DFT (PBE) predicts that a free-standing 2D crystal of InBiSeTe$_2$ has a mean in-plane stiffness (2D Young's modulus) of 50.78 N/m.

DFT (PBE) gives monoclinic Al$_6$Cu$_2$CoMn$_3$ (space group P2/m) (under 4.5 GPa) an atomic volume of 12.5 Å³/atom.

PBE+D3(BJ) predicts that triclinic Cu$_2$LiNaO$_4$ (space group P$\bar{1}$) (remark: doubtful: it includes the strain energy of another functional's geometry) has a formation enthalpy of -1.06 eV per atom.

DFT (PBE) predicts that trigonal Li$_2$ClBr (space group P3m1) has a calculated smallest valence-to-conduction band gap at the same k-point of 5.214 eV.

PBE+U gives tetragonal Hg$_8$CuEu$_2$ (space group P4/mmm) a magnetic moment of 1.32 Bohr magnetons per atom.

PBE+U predicts that monoclinic VNi$_2$Li$_3$O$_6$ (space group C2/m) has a magnetic moment of 0.33 Bohr magnetons per atom.

r2SCAN meta-GGA gives hexagonal Ti$_3$B$_2$Si (space group P6$_3$/mmc) a N(E) within ~0.4 eV of E$_F$ of 0.526 states/eV per atom.

DFT (PBE) predicts that tetragonal Au$_2$Ni$_5$Fe$_4$Dy (space group P4/mbm) has a formation enthalpy of -0.13 eV per atom.

PET-OMAD-S (machine-learned potential) gives tetragonal Sn$_2$Hf$_4$SiGeO$_{16}$ (space group P$\bar{4}$m2) (uniaxially strained by -3% along [100]) (remark: doubtful: the cells may differ in a second way, such as a distortion that only some of them made, so their differences needn't come from the stated change) an atomic volume of 11.9 Å³/atom.

DFT (PBE) predicts that tetragonal AlMn$_3$ (space group I4/mmm) (+2% biaxial strain in (001), no Poisson relaxation) has a magnetic moment of 0.35 Bohr magnetons per atom.

Experimentally, Si3N4 (phase not stated) at ambient pressure has a density of 3.18 g/cm³ (ceramic, >99% pure). DFT (PBEsol) predicts that willemite-II silicon nitride (under 4 GPa) has a unit cell dimension a of 6.425 Å, a mass per unit volume of 3.514 g/cm³, an average nearest-neighbour interatomic distance of 1.740 Å, a shortest N–neighbor distance in the first coordination shell of 1.740 Å, a longest N–X distance (X = first-shell neighbor) of 1.740 Å and a relative volume change of -1.488 %.

DFT (PBEsol) predicts that monoclinic In$_8$P$_3$As$_5$ (space group Pm) (+2% biaxial strain in (001), no Poisson relaxation) has an E$_{strain}$ of 9.075 meV atom⁻¹ and an average in-plane stress (tensile positive) of 2.563 GPa.

DFT-LDA gives Cd3F2Br2Cl2 (space group Fmmm) (-0.5% uniaxial strain along [001]) an atomic volume of 26.6 Å³/atom.

PET-MAD-S 1.6 (machine-learned potential) gives hexagonal SnGe (space group P6$_3$/mmc) an atomic volume of 24.5 Å³/atom.

MACE-MPA-0 (machine-learned potential) predicts that rhombohedral Ga$_2$HgBa$_2$O$_6$ (space group R$\bar{3}$m) (remark: without LO-TO splitting) has a highest optical phonon frequency at Γ of 671 cm-1.

Stillinger-Weber (force field) gives monoclinic Zn$_3$HgS$_3$Te (space group Cm) (uniaxially strained by -0.75% along [001]) an E$_{strain}$ of 0.328 meV atom⁻¹ and a uniaxial stress (+ tensile, − compressive) of -0.601 GPa.